Computed values

Task: estimate the r²SCAN ΔSCF on r²SCAN+rVV10 geometries result for a surface Mo atom (bonded to H and 10 Mo; level with the adsorbate-free surface's top heavy atom; one of 2 alike) beside the adsorbed product of the step C5H5* → C5H4* + H* (earlier: Cp is adsorbed alone) on adsorbate-free Mo (110) facet (surface concentration Γ = 0.89 nm⁻²) (remark: its lab check passed, but had no case like this; the product may have lower forms).
Answer: Mo 3d5/2 core-electron binding energy (CEBE) from E<sub>F</sub> on a scale anchored to one measured line 227.74 eV, ΔE<sub>B</sub>(Mo 3d5/2) relative to the substrate line -0.15 eV, initial-state component of the Mo 3d5/2 binding energy shift with respect to the substrate line -0.07 eV and Mo 3d5/2 XPS shift due to final-state effects, measured from the substrate's own peak -0.08 eV